Calculated properties

With r2SCAN-D4//ωB97X-D3(BJ), we obtain for the encounter complex in the gas-phase silyl-transfer reaction between ScCl3 and SiH4 yielding Sc(SiH3)Cl2 and HCl (singlet) (remark: not checked against measurements) an enthalpy relative to the separated reactants at 298 K of -39.6 kJ/mol. Calculations on the gas-phase dissociation GeMe2⁺ → GeMe⁺ + CH3 with ωB97M-V//ωB97X-D3(BJ) (remark: not checked against measurements) yield a dissociation energy D_0 of 1.79 eV. Calculations on an O atom (neighbours Ga at 1.84 Å (which has 4 O), Ga at 1.95 Å (5 O), In at 2.13 Å (5 O)) in InGaZnO4 (amorphous, quench rate = 270 K/ps) (defect-free, quenched sample 3, 1 eV broadening, energy scale calibrated to ZnO's measured peak) with r2SCAN with a full core hole (remark: not checked against measurements; a learned potential made the glass) yield an oxygen K-edge photoabsorption cross section at peak 1 of 3 of 1.04 Mb, a X-ray absorption cross-section σ at the 2nd of 3 O K-edge peaks of 0.84 Mb and an O K-edge XANES intensity at the top of peak 3 of 3 (as a cross section) of 0.41 Mb. Calculations on the reaction Ru(cymene)(chd)* → Ru(chd)* + cymene* on Ru(0001) (chd: 1,3-cyclohexadiene, cymene: p-cymene) with harmonic transition-state theory on optB88-vdW//rev-vdW-DF2 (remark: the same calculation in rev-vdW-DF2 missed its lab check on barriers; the path may rise further; only an estimate, as no saddle converged) yield a log10 of the rate constant of the forward reaction in s⁻¹ at 200 °C of 2.9, a log10 of the rate constant of the forward reaction in s⁻¹ at 300 °C of 4.6, a log10 of the rate constant of the forward reaction in s⁻¹ at 400 °C of 5.8, a base-10 logarithm of the per-site reverse rate constant in s⁻¹ at 300 °C and unit coverages of -18.1 and a log10 of the reaction probability per incident gas molecule at 300 °C of 0.0. Calculations on the gas-phase ion-pair formation e⁻ + nPrOH → C2H5⁻ + CH2OH⁺ + e⁻ (parent molecule: 1-propanol) with B2GP-PLYP-D3(BJ)//ωB97X-D3(BJ) (remark: not checked against measurements) yield a 0 K thermochemical limit for the reaction of 11.38 eV. Calculations on aqueous Ga-O scission with F⁻ as the etching species (Ga(OH)F(H2O)-OGa(OH)2(H2O) cluster for Ga2O3) (3 further explicit waters, etchant at 1 mol/L, a path on which the metal first binds the new group) with LC-ωPBE-D3(BJ)/SMD//B3LYP-D4 (remark: this method missed its lab check; includes the metal's uptake of water; the metal may hold too few waters; forms with a further bridge, which can be much lower, were left out) yield a relative Gibbs energy of the pre-reactive complex (25 °C, separated reactants as zero) of 1.1 kJ/mol, an activation free energy ΔG‡ from the isolated reactants to TS1 at 25 °C (H transfer with formation of the Ga-F bond) of 9.3 kJ/mol, a Gibbs free energy change from the separated reactants to the bond-intact intermediate bearing a new non-water ligand on the metal center at 25 °C of -9.1 kJ/mol, a G(TS2) − G(separated reactants) for the Ga–O bond-breaking step at 25 °C of 15.7 kJ/mol and a Gibbs free energy change from the separated reactants to the product complex at 25 °C of 0.0 kJ/mol. With ωB97M-V//ωB97X-D3(BJ), we obtain for gaseous MoCl2⁺ (cation of: molybdenum dichloride) a multiplicity of the electronic ground state of 4. With HSE06 ΔSCF on r2SCAN+rVV10 geometries, we obtain for a C atom (in a molecule with no bond to the surface; bonded to 2 H and 2 C; 1.3 Å below the adsorbate-free surface's top heavy atom) of intact adsorbed BuSH on amorphous SiO2 with 4.1 OH per nm² (coverage 0.69 per nm²) (remark: not checked against measurements; one small patch, and a learned potential made the glass; the surface is metastable, as it has a lower form) a core-level C 1s binding-energy shift (relative to C bonded to 2 H and 2 C in gaseous BuSH, 1.52 and 1.53 Å from its heavy neighbours) of -0.84 eV.